DFT results

Compound & Symmetry & Functional & Remark & Result \\
\hline
C₂H₈N₈O₆Sr & C2/c & r2SCAN+rVV10 & - & effective hole mass parallel to b 8.4 m0; hole effective mass at 23° from the normal to the bc plane 9.7 m0; m_h* at 7° from [101̄] 22 m0 \\
BaSrNi & P2₁/m & r2SCAN+rVV10 & - & mean atomic volume 41.5 Å3/atom \\
Sr2NbO4 & I4/mmm & DFT-r2SCAN & metallic, and in good metals electrons carry most of the heat & K/μ 2.07; longitudinal sound velocity v_L 6.56 km/s; sound velocity v_T (shear mode) 3.56 km/s; mean acoustic wave velocity 3.97 km/s; T_D 483 K; minimum lattice thermal conductivity 1.3 W/m·K \\
Hf2FeAl & P4/mmm & DFT-r2SCAN & - & partial DOS of Hf 5d states at E_F per eV and Hf atom 0.59; partial DOS of Fe 3d states at E_F per eV and Fe atom 0.42; partial DOS of Al 3p states at E_F per eV and Al atom 0.16 \\
ThCr2Si2-type TbIr₂Si₂ & - & DFT-r2SCAN & - & interband contribution to ε_2 at 0.5 eV 22; interband contribution to ε_2 at 0.75 eV 24; interband contribution to ε_2 at 1 eV 24; interband contribution to ε_2 at 1.25 eV 27; interband contribution to ε_2 at 1.5 eV 17; interband contribution to ε_2 at 2 eV 15 \\
Zr₂CrIn & P4/mmm & DFT-r2SCAN & - & unscreened free-electron (Drude) plasma energy 3.38 eV; lowest unscreened intraband plasma energy over electric-field directions 2.67 eV; position of the lowest plasmon resonance 15.61 eV; solar-weighted absorptance of an optically thick sample 46 %; light transmittance τ_v of a 10 nm layer 16 %; spectral extent of optical hyperbolicity 0.00 eV \\
Zr₂TiInO & P4/mmm & DFT-r2SCAN & - & interband contribution to ε_2 at 3 eV 13; interband contribution to ε_2 at 5 eV 6.7 \\
ScHfRhCu & F4̄3m & DFT-r2SCAN & - & ε_1 at 633 nm -1.0; dielectric loss factor ε″ at 633 nm wavelength 8.6 \\
Sr₇CaIr₂O₁₂ & R32 & DFT-r2SCAN & - & magnetic moment on the iridium atom 0.47 Bohr magnetons \\
La₃Al₄Ge₂ & C2/m & DFT-r2SCAN & - & plasma frequency ω_p 3.18 eV; rms electron group velocity at E_F 5.38 ×10⁵ m/s; ρ·λ 27.2 ×10⁻¹⁶ Ω m²; min. plasma freq. 2.56 eV; maximum plasma frequency 3.46 eV; electrical resistivity times electron mean free path (ρ·λ) for transport along the best axis 23.0 ×10⁻¹⁶ Ω m² \\
La₁₁Rh₄Ga₉ & Cmmm & DFT-r2SCAN & - & maximum ρλ over the transport axes 45.8 ×10⁻¹⁶ Ω m² \\
PdPtSb₆ & C2/m & r2SCAN+rVV10 & - & maximum ρλ over the transport axes 21.0 ×10⁻¹⁶ Ω m² \\